{"compound": "Sc6O5", "space_group": "C2/m", "system": "(131) surface", "method": "r²SCAN", "work function [eV]": 2.32}